DFT results

compound; symmetry; method; remark; result
Ir4VMg3; #166; DFT (r2SCAN); doubtful; formation enthalpy -0.5 eV per atom
V7Rh; Im-3m; DFT (r2SCAN); -; bulk modulus B 213 GPa
BeCaPH; #156; hybrid DFT (HSE06); -; average volume per atom 14 Å^3/atom
Au6PtMg; #139; DFT (r2SCAN); -; theoretical electronic band gap 0.0 eV
MoTiZr2Si4; #6; DFT (PBEsol); -; DOS within ~0.2 eV of E_F 0.578 states/eV per atom
PdRaCl6; #166; hybrid DFT (HSE06); -; theoretical electronic band gap 2.1 eV
Sn3GeO4; #13; DFT (PBEsol); -; average volume per atom 17 Å^3/atom
MgCaGe2P4; #82; WC; doubtful: it includes the strain energy of another functional's geometry; formation enthalpy -0.4 eV per atom